Computed values

According to DFT-r2SCAN, Nb₆FeIr (space group Pm-3) has a nearest-neighbour Nb–Nb distance of 2.56 angstrom, a minimum Nb–Fe interatomic distance of 2.87 angstrom and a minimum Nb–Ir interatomic distance of 2.87 angstrom. According to r2SCAN shifted to the HSE06 gap, SrWN₃ (space group P1) has a refractive index in the long-wavelength limit of 2.65, an electronic dielectric constant of 7.01, a refractive index at 589 nm of 3.02, a long-wavelength Δn of 0.276, a birefringence value (Δn) at λ = 589 nm of 0.645 and an energy at which direct absorption first reaches 1 per micrometre of 2.22 eV. According to r2SCAN+rVV10, Cs₃Nd₂SmS₆ (space group C2/m) has an electron effective mass of 0.50 m0. At the r2SCAN+U level, Rb4CuCd3F12 (space group I4/mmm) shows a Cu quadrupolar coupling magnitude of 161 MHz and a highest ν_NQR(Cu) of 80.7 MHz. At the DFT-r2SCAN level, Pr₂Pt₃Si₅ (space group Ibam) shows a perceptual lightness L* of 74, a CIELAB a* (+ red, − green) of 2, a b* coordinate in CIELAB colour space of 0.00 and a chroma (C*ab) of 2. At the DFT-r2SCAN level, Rh2GaAl (space group Pmma) shows a Re εr at 633 nm wavelength of 2.1 and an imaginary permittivity ε″ at 633 nm of 13. At the r2SCAN+rVV10 level, BaYBr5 (space group C2/c) shows an E(VB) − E(VB−1) of 0.00 eV. At the DFT-r2SCAN level, Ca₄ZrTa₃N₈ (space group R-3m) shows an optical absorption per unit volume of a small spherical particle in water between 400 and 700 nm of 10 μm²/μm³ and an optical absorption per unit volume of a small spherical particle in water between 700 and 1350 nm of 26 μm²/μm³. At the r2SCAN+U level, CaCo2O4 (space group Cmcm) shows an a-axis electron effective mass of 7.8 m0 and an electron effective mass me* along the c direction of 36 m0. According to DFT-r2SCAN, K₂HF (space group R-3m) has a mean net atomic charge of K from Bader analysis of 0.83 e, a mean net atomic charge of H from Bader analysis of -0.77 e and a mean net atomic charge of F from Bader analysis of -0.88 e. According to DFT-r2SCAN, Hf₂Zr₃Al (space group Pmc2₁) has a Vzz(Al) of 1.86 ×10²¹ V/m², a ηQ(Al) of 0.49, an Al quadrupolar coupling magnitude of 6.58 MHz and a highest ν_NQR(Al) of 1.89 MHz. At the DFT-r2SCAN level, Zr₅Al₄ (space group P6₃/mcm) shows a mean net atomic charge of Zr from Bader analysis of 0.84 e and a mean net atomic charge of Al from Bader analysis of -1.05 e. At the DFT-r2SCAN level, AgZnIn₁₀S₁₆ (space group P-4m2) shows a volume per atom of 23 Å³/atom. According to DFT-r2SCAN, BaY3Ru (space group Pmma) has a ρλ product along the least favorable axis of 45.6 ×10⁻¹⁶ Ω m² and a charge-current spin polarization Pj of 4 %. According to DFT-r2SCAN, Nb₂PtSn (space group P4/mmm) has an ε2 at 3 eV excluding the intraband (Drude) term of 12 and an ε2 at 5 eV excluding the intraband (Drude) term of 12. At the DFT-r2SCAN level, Sc4SnGeC2 (space group P-6m2) shows an ε2 at 0.5 eV excluding the intraband (Drude) term of 3.6, an ε2 at 0.75 eV excluding the intraband (Drude) term of 3.0, an ε2 at 1 eV excluding the intraband (Drude) term of 5.6, an ε2 at 1.25 eV excluding the intraband (Drude) term of 14, an ε2 at 1.5 eV excluding the intraband (Drude) term of 24 and an ε2 at 2 eV excluding the intraband (Drude) term of 18.